Calculated properties

crystal & system & method & remark & result \\
\hline
a Si dangling bond (backed by two Si and one O) near the interface of HfSiO4 on Si(001) & 0.7 Å into the Si from interface 1, the upper (001) face of Si against HfSiO4, total charge 0, reaction: Si• + HCl → Si-Cl + H & HSE06 hybrid DFT & one path at one site in one model; not checked against measurements & reaction energy from isolated reactants to isolated products 0.68 eV \\
amorphous HfO2 slab bearing 6.7 OH per square nanometer of surface & band of the bend of OH bonded to two Hf (the 2nd highest in wavenumber of 4 such; one mode per cell) at the reacting site after the step O-H* + MoO2Cl2 → O-MoO2Cl* + HCl, 1.2 nm² cell & rev-vdW-DF2 & not checked against measurements; one small patch, and a learned potential made the glass; the product may have lower forms & integrated IR absorption intensity per cell, polarised along the surface normal 3.6 km/mol \\
a-In-Ga-O (cation ratio In:Ga = 1:5) & Ga atom (bonded to 5 O; 3.50 Å from the defect) at an O vacancy with two H 4.2 and 7.2 Å away (charge +2; as one H on metal and a hydroxyl; the missing O was bonded to 3 Ga; the metals nearest to the vacant site are Ga at 1.9 Å, Ga at 2.2 Å, Ga at 2.3 Å, Ga at 3.0 Å and Ga at 3.0 Å) & LAK on r2SCAN geometries & such values missed their lab check; a learned potential made the glass & ⁷¹Ga quadrupolar coupling constant C_Q 16.1 MHz \\
reaction Ru(tmm)(CO)3* → Ru(CO)3* + tmm* on Ru(10-15) precovered with 2.4 tmm per nm² & 1.69 nm² cell, tmm: trimethylenemethane & optB88-vdW//rev-vdW-DF2 & the same calculation in rev-vdW-DF2 missed its lab check on clean surfaces' barriers; the barrier may be far too high, as the path may not begin at the reactant's lowest pose; the clean surface's value is doubtful & TS energy shift, covered minus clean surface, gas-referenced 2.08 eV \\
gaseous SbH2(NHtBu) & name: (tert-butylamido)dihydridoantimony & binary-encounter-Bethe (BEB) theory on Hartree-Fock orbitals with an ωB97M-V threshold & not checked against measurements & electron ionization (EI) cross-section peak energy 70 eV \\
added Ni atom in a-La2O3 & charge +2, mean over cells & HSE06 on r2SCAN geometries & not checked against measurements; a learned potential made the glass; an electronic state is unsure; may be too low, as a lower state was found & ΔE‡ for 10 Å migration from the lowest-energy site 2.87 eV \\
Pt_ad on free-standing ML GaS & - & HSE06 hybrid DFT & such sites, shapes and spins missed their lab check & spin magnetic moment per supercell, charge state +1 1 μB; nearest-neighbour Pt–S distance in charge state +1 2.15 Å; height of the Pt atom above the outermost atomic plane (q = +1) 0.28 Å; Bader net charge on platinum in charge state +1 -0.17 e; spin magnetic moment per supercell, charge state 0 0.0 μB; nearest-neighbour Pt–S distance in charge state 0 2.27 Å \\
lone Bi ad-atom directly on InAs(110), with no layer in between & - & GGA-PBEsol & the same calculation in r2SCAN+rVV10 missed its lab check on barriers & adatom migration barrier for hopping in the second most favorable direction 0.973 eV \\
vapor-phase GeH2 insertion into a bond of SiH(CH3)3 producing CH3GeH2SiH(CH3)CH3 & - & transition-state theory with Eckart tunneling on PW6B95-D3(BJ)//ωB97X-D3(BJ) & the same calculation in ωB97M-V missed its lab check on rates; may be far slower at low pressure & log10(k∞/cm³ molecule⁻¹ s⁻¹) at 100 °C -23.1; log10(k∞/cm³ molecule⁻¹ s⁻¹) at 200 °C -21.2; log10(k∞/cm³ molecule⁻¹ s⁻¹) at 300 °C -19.9; log10(k∞/cm³ molecule⁻¹ s⁻¹) at 400 °C -19.0 \\
substitutional La on the W site in amorphous W50Si20N30 & mean over sites & r2SCAN meta-GGA & not checked against measurements; a learned potential made the glass; the glass settled further at some sites; some hops differ from the host atom's; sites were chosen for an easy hop of the host's atom & binding energy to a neighboring W vacancy (positive = attractive) 2.01 eV \\
neutral complex [MoO(C2H6O7P2)(OH)(H2O)2] in water & distorted octahedral, doublet, ligand bound by 2 phosphoryl O, protonated at alcohol O and phosphoryl O ×2; ligand, in any protonation state: 1-hydroxyethane-1,1-diphosphonate & B3LYP-D4/C-PCM with no outer waters & - & r_min(Mo–O_phosphoryl) 1.993 Å; longest bond length from Mo to the ligand's phosphoryl O 2.155 Å; Mo–O bond length for the oxo ligand 1.677 Å; Mo–OH bond length 1.944 Å; shortest bond distance between molybdenum and an aqua ligand 2.152 Å; longest Mo–water bond distance 2.190 Å \\
α-quartz germanium dioxide & Vac(O)-Y(Ge) pair, charge 0, spin 1/2, about C1 symmetry, nucleus: O with 2 Ge at 1.79 to 1.82 Å and 1 Y at 2.62 Å, part of the defect, 1.82 Å from the atom with the most spin & HSE06 hybrid DFT & this charge is never the stable one & Np↑ − Np↓ in the atom's PAW sphere 0.101 electrons \\